First-principles data

crystal, space group, functional, average formation energy E_f for a vacancy set [eV]
Ni4Sc3Y, P21/m, r2SCAN, 1.17
A15 Nb3Si, -, r2SCAN, 1.92
NiFe4, Fmmm, r2SCAN, 1.71
Co3Mg2Si, R-3m, r2SCAN, 1.82